a-SiO<sub>2</sub> terminated by OH at an areal density of 4.1 nm⁻², band of the Si-O stretch of O bonded to Hf and Si (mixed with the motion of the slab's own bonds; one mode per cell) at the reacting site after the step O-H* + HfCl4 → O-HfCl3* + HCl, 1.5 nm² cell
functional: r2SCAN+rVV10
remark: such values missed their lab check in r2SCAN+rVV10; one small patch, and a learned potential made the glass; the product may have lower forms
harmonic wavenumber: 1084 cm^-1
harmonic frequency with H replaced by D: 1084 cm^-1